Computed values

Ir2RhV (No. 123), under biaxial strain of +2% in the (110) plane, other dimensions fixed by BEEF-vdW (remark: without LO-TO splitting) => maximum zone-center phonon frequency (no LO-TO splitting) 194 cm^-1